Computed values

According to DFT (r2SCAN), Ba_Mg in Zn7MgSe8 in #216 (ordered alloy) has an unpaired-electron count n_unp at a net charge of +1 of 1 and an unpaired-electron count n_unp at a net charge of 0 of 0.0.

At the rev-vdW-DF2 level, the band of the antisymmetric deformation of CH3 bonded to C (8 modes per cell) at the reacting site after the step O-SiMe3* + [AlMe2(OiPr)]2 → O-Al2Me3(OiPr)2* + SiMe4 (earlier: SiMe3(NMe2) binds at O-H and loses NMe2 as HNMe2) on α-cristobalite SiO2(101) slab bearing 4.9 single silanols (≡Si-OH) per square nanometer of surface (1.6 nm² surface cell) (remark: such values missed their lab check in r2SCAN+rVV10; the product may have lower forms) shows a mean harmonic wavenumber weighted by IR intensity of 1445 cm^-1.

According to HSE06 ΔSCF on HSE06+D3(BJ) geometries, an O atom (bonded to 3 Hf at 1.97 to 2.07 Å; 2.5 Å from the defect's centre; 6.5 Å into the amorphous HfO2 from the other interface) at an O vacancy (charge 0; 5.1 Å into the amorphous HfO2 from the interface) in a stack of amorphous HfO2 on monolayer MoS2 (remark: atoms' shifts narrowly missed their lab check; one small model of the interface) has an oxygen 1s binding energy minus its average over the interior of the amorphous HfO2 lacking the defect of 0.15 eV.

At the RPBE on r2SCAN geometries level, a primary Ga recoil in gallium nitride in #186 (WZ, PKA coordinated by 4 N, 192 atoms, 0 K, [0.91 -0.22 -0.69 -1] recoil, 48° to a PKA→bonded neighbor vector, impact parameter b = 0.9 Å for N 4.5 Å downrange, single run, E_PKA = 29.7 eV) (remark: not checked against measurements) shows a maximum potential energy along the trajectory relative to the perfect crystal of 21.85 eV.

According to PBEsol on r2SCAN geometries, Ti on Nb's site in NbB2 in P6/mmm (remark: not checked against measurements) has a solution energy of Ti relative to bulk Ti and bulk Nb of -1.15 eV.

According to HSE06 on r2SCAN geometries, a Ga atom (bonded to 4 O; 3.73 Å from the defect) (the higher in coupling of 2 such) at an O vacancy holding one H (charge -1; as H on metal; the missing O was bonded to 3 Ga; nearest metals Ga at 1.6 Å, Ga at 1.7 Å, Ga at 2.2 Å, Zn at 3.3 Å and Ga at 3.5 Å) in amorphous Ga-Zn oxide (Ga:Zn = 2:1) (remark: such values missed their lab check; a learned potential made the glass; metals trap two of the electrons) has a gallium-71 quadrupolar coupling C_Q of 27.5 MHz.

At the r2SCAN+rVV10 level, lanthanum and chlorine co-doped monoclinic ZrO2 (P21/c) with cation-site and anion-site dopant fractions of 6.25% and 3.12% respectively (zero external stress, random alloy modelled by one Zr30La2O62Cl2 SQS) shows a mean qB(La) of 2.15 e, a mean qB(Zr) of 2.67 e, a mean qB(O) of -1.34 e and a mean qB(Cl) of -0.71 e.

According to r2SCAN-D4//ωB97X-D3(BJ), the reactant complex of the gas-phase ligand exchange MoO2(acac)2 + SiH2Cl2 → MoO2(acac)Cl + SiH2ClOC(CH3)(CHC(CH3)(O)) (singlet; acac: acetylacetonate) (remark: not checked against measurements) has an enthalpy relative to the separated reactants at 298 K of -26.2 kJ/mol.

At the r2SCAN+rVV10 level, scandium-doped Hf0.75Zr0.25O2 in the polar Pca2_1 phase, Sc on 6.25% of cation sites with compensating V_O on 1.56% of O sites (zero stress, single Hf23Zr7Sc2O63 SQS cell, homogeneous polarization switching with polar and spacer layers interchanged) (remark: not checked against measurements) shows a reaction energy of polarization switching, E_final − E_initial, without dopant rearrangement of 12.9 meV per formula unit and a switched charge density along c divided by two (Ps) of 50.7 μC/cm².

According to detailed balance with unit sticking on r2SCAN+rVV10//rev-vdW-DF2, Al(N(CH3)2)3 adsorbed on Al-terminated D023-ZrAl3(110) (remark: the same calculation in rev-vdW-DF2 missed its lab check on binding energies) has a lg(k_des/s⁻¹) at T = 200 °C of -12.2, a lg(k_des/s⁻¹) at T = 300 °C of -6.7 and a lg(k_des/s⁻¹) at T = 400 °C of -2.8.

At the DFT-PBEsol level, O diffusion along the Σ9 (221)[1-10] symmetric tilt grain boundary in fcc Au (remark: the same calculation in r2SCAN missed its lab check) shows a substitutional oxygen energy relative to the most stable oxygen state there of 0.42 eV and an energy of the O interstitial relative to the lowest-energy O configuration there of 0.00 eV.

According to DFT (r2SCAN), an O atom (bonded to 1 In and 2 Ga; to 2 In and 2 Ga without the defect; 3.76 Å from the defect) at interstitial H (charge -1; as a hydroxyl; nearest metals Ga at 2.5 Å, In at 2.6 Å, In at 2.6 Å, Ga at 2.6 Å and In at 3.1 Å) in amorphous In-Ga-Zn oxide (In:Ga:Zn = 3:1:1) (remark: not checked against measurements; a learned potential made the glass; metals trap two of the electrons, and in HSE06 such forms are almost never as stable as charge +1; without the cell's charged background, about 0.2 eV higher per unit of positive charge; with the core hole its sign may differ) has an initial-state O 1s core-level shift (CLS) from the mean O binding energy in the defect-free film of 0.66 eV and an O 1s binding energy shift without final-state effects, relative to the same atom in the absence of the defect of 0.10 eV.

According to rev-vdW-DF2 with HSE06 band edges, Au on In's site in zinc-blende InSb in F-43m (with the pure elements as reservoirs) (remark: an unsure finite-size correction; not checked against measurements) has a formation energy ΔEf with the Fermi level at the center of the bandgap of 1.39 eV and a stable charge state q at midgap EF of -1 e.

According to rev-vdW-DF2//r2SCAN+rVV10, the removal of one surface atom as H2O(g) on rearranged form of bare monoclinic HfO2(001), after adsorbing 11.4 HBr per nm² (1.05 nm² cell) (remark: not checked against measurements; a rebuilt layer, which a real surface needn't reach; an upper bound) has an E_removal (easiest site found, any ligands from the surface) of 1.00 eV.

According to r2SCAN-D4//ωB97X-D3(BJ), the gas-phase dissociative ionization e⁻ + S(OH)(OtBu) → S(OtBu)⁺ (as loosely held pieces) + OH + 2 e⁻ (remark: not checked against measurements) has a minimum energy thermochemically required for the reaction at 0 K of 10.61 eV.

At the HISS level, Y_Al-V_O in α-aluminum oxide in #167 (spin magnetic moments of 1 and 0 μB in charge states +3 and +2, respectively) (remark: such values missed their lab check) shows a photoluminescence linewidth at 0 K for recombination of a conduction-band electron with the defect in charge state +3 of 0.82 eV.

According to hybrid DFT (HSE06), interstitial O atom in the vicinity of the a-HfO2/a-SiO2 interface (d = 5.3 Å from interface 1 into a-HfO2, bonding: 2 O (q = +2), 3 Hf (q = -2)) (remark: one site in one model; a metastable level; the glass itself may hold the carrier; the defect moves or rebonds away from this site; not converged with the cell's size; this method missed its lab check; includes rebonding) has a vertical charge transition level above the VBM of amorphous HfO2 (charge +1 → 0) of 2.70 eV, an ionic relaxation energy in charge state 0 after a vertical transition from charge state +1 of 1.76 eV, a vertical charge transition level above the VBM of amorphous HfO2 (charge 0 → +1) of -0.12 eV, an ionic relaxation energy in charge state +1 after a vertical transition from charge state 0 of 1.06 eV and a mass-weighted atomic displacement on charge capture or emission, ΔQ (+1/0) of 19.8 amu^½ Å.

According to DFT (r2SCAN), GB diffusion of Ta in the Σ5 (310)[001] symmetric tilt GB of fcc Rh (remark: this method missed its lab check) has an energy of the segregated solute minus that at its most stable site in bulk Rh of -0.22 eV.

At the DFT (r2SCAN) level, Ga_Zr in baddeleyite (zirconium dioxide) (spin magnetic moments of 1 and 0 μB in charge states 0 and -1, respectively) (remark: the same atoms are lower as another defect; from an extrapolated curve; such values missed their lab check) shows a reorganization energy in charge state 0, from the optimized geometry of charge state -1 of 0.78 eV and a Huang–Rhys factor on the q = 0 potential energy surface, starting from the q = -1 structure of 24.

At the ωB97M-V/C-PCM//B3LYP-D4 level, F⁻-induced Al–N bond scission in the AlN model cluster AlF2(H2O)-NHAl(OH)2(H2O) in water (3 additional explicit waters, etchant concentration 1 mol/L, via initial coordination of the entering group to the metal) (remark: this method missed its lab check; the metal has fewer neighbors than in many solids, so may react far more easily than its film; the metal may hold too few waters; ωB97M-V's barriers on metals are below measured ones; forms with a further bridge, which can be much lower, were left out) shows a Gibbs energy of activation at 25 °C taken as the largest increase from the reactants or any preceding minimum of 47.6 kJ/mol and a log10(k_Eyring/s⁻¹) per bond at 25 °C with 1 mol/L etchant of 4.4.

At the r2SCAN+rVV10//rev-vdW-DF2 level, SiH3Cl* → SiH3* + Cl* on CoSi(100) (Co/Si-terminated) with 1.3 nm⁻² of preadsorbed N,N'-diisopropylacetamidinate (1.56 nm² cell, iPr-amd: N,N'-diisopropylacetamidinate) (remark: the same calculation in rev-vdW-DF2 missed its lab check on clean surfaces' barriers; the barrier may be too high, as the path starts above the reactants' lowest state; the slab's lower magnetic state isn't used) shows an ETS − E(separately adsorbed products) of 0.86 eV and a transition-state energy referenced to the vapour-phase reactant of -1.33 eV.

According to DFT (r2SCAN), tantalum interstitial in amorphous Si2N2O (in the +3 charge state, mean over the most stable site of each cell) (remark: a learned potential made the glass; the guest binds to a flaw of the glass in some cells) has an atoms-in-molecules (AIM) charge on Ta of 2.35 e and a total magnetization of 0.7 μ_B.

At the r2SCAN+rVV10 on rev-vdW-DF2 geometries level, an ordered monolayer of the sulfonic acid C10H5F17O3S (R-SO3H → RSO3* + H*, R = 1H,1H,2H,2H-perfluorodecyl, H* on a surface anion) on clean hexagonal La2O3(0001) slab (remark: this kind of calculation missed its lab check; at one density or more, includes a rearrangement of the surface) shows a grafting density giving the lowest per-molecule energy (of 2.49, 2.99 and 3.74) of 3.74 molecules/nm².

At the harmonic transition-state theory on RPBE//rev-vdW-DF2 level, the reaction Al(CH3)3* → Al(CH3)2* + CH3* on the Al/Ir termination of IrAl(110) precovered by CH3 at 7.8 per nm² (supercell area of 1.02 nm²) (remark: an adsorbed state may be short-lived; the surface itself rearranges; the layer rearranges into a higher form than its reference, and a lower one may exist; getting through the layer probably has a higher barrier; no saddle was found on the path; the reactant is unbound in this method, so this means little) shows a log10 of the rate constant of the forward reaction in s⁻¹ at 200 °C of -23.4, a log10 of the rate constant of the forward reaction in s⁻¹ at 300 °C of -17.6 and a log10 of the rate constant of the forward reaction in s⁻¹ at 400 °C of -13.5.

According to HSE06 on r2SCAN geometries, an O atom (bonded to 4 Zn; 2.89 Å from the defect) at an O vacancy (charge 0; the missing O was bonded to 1 Ga and 2 Zn; nearest metals Ga at 1.5 Å, Zn at 1.5 Å, Zn at 1.8 Å, Ga at 3.1 Å and Zn at 3.2 Å) in amorphous Ga-Zn-O with Ga:Zn = 1:5 (remark: such values missed their lab check; a learned potential made the glass) has a C_Q(¹⁷O) of 3.33 MHz.

According to DD-r2SCAN, S on As's site next to a vacancy of Ga in zinc-blende GaAs in F-43m (net spin 1 μB at charge -1 and 0 μB at charge -2) has a mass-weighted structural difference ΔQ = (Σ mi ΔR_i²)^½ between charge states -1 and -2 of 2.49 amu^½ Å and a largest shift in atomic position between the relaxed -1 and -2 charge states of 0.10 Å.

At the B3LYP-D4/C-PCM level, the third intermediate in the aqueous oxidation of the Si-Si bond of SiF3-SiF3 (a cluster model of silicon) by peracetic acid (3 further explicit waters, etchant at 1 mol/L, multistep oxidation; at this point: with the bond whole) shows a r(Si–Si_leaving) of 2.363 Å.

At the RPBE on r2SCAN geometries level, Ir_Al in vanadium aluminum carbide in #194 (remark: not checked against measurements) shows a solution energy of Ir relative to bulk Ir and bulk Al of -0.05 eV.

According to DFT (r2SCAN), an In atom (bonded to 6 O; 3.74 Å from the defect) at an O vacancy (charge +2; the missing O was bonded to 1 In and 3 Zn; nearest metals Zn at 2.2 Å, In at 2.3 Å, Zn at 2.3 Å, Zn at 2.9 Å and Zn at 3.7 Å) in amorphous In-Ga-Zn oxide (In:Ga:Zn = 5:1:6) (remark: not checked against measurements; a learned potential made the glass; includes a lasting rearrangement of the glass; without the cell's charged background, about 0.2 eV higher per unit of positive charge; with the core hole its sign may differ) has an initial-state In 1s core-level shift (CLS) from the mean In binding energy in the defect-free film of 0.31 eV and an In 1s binding energy shift without final-state effects, relative to the same atom in the absence of the defect of 0.15 eV.

According to LAK on r2SCAN geometries, an O atom (bonded to 4 Zn at 1.85 to 2.03 Å) in amorphous In-Ga-Zn oxide (In:Ga:Zn = 2:1:3) (defect-free, quenched sample 5) (remark: such values missed their lab check; a learned potential made the glass; the sign means little, as η is near 1) has a C_Q(¹⁷O) of 1.81 MHz.

According to r2SCAN on r2SCAN+rVV10 geometries, an O atom (bonded to N, and to Co of the surface) of intact adsorbed N2O on bare Co(0001) (coverage 1.19 per nm²) (remark: at best metastable, as a reacted form is lower) has a Bader atomic charge q(O) in the electronic ground state of -0.64 e, an atoms-in-molecules (AIM) charge on O with the core vacancy present and its charge counted of -0.47 e, a ground-state local spin moment of O of 0.12 μ_B, an O atomic spin moment (core-hole state) of 0.02 μ_B and a screening electrons gained by the adsorbate with the core hole (Bader count, which overstates charge transfer) of 0.76.

According to rev-vdW-DF2 with HSE06 band edges, Cd_Y in YAG (YAG) (atoms exchanged with reservoirs of the pure elements) (remark: not checked against measurements) has a formation energy ΔEf with the Fermi level at the center of the bandgap of 6.88 eV and a stable charge state q at midgap EF of -1 e.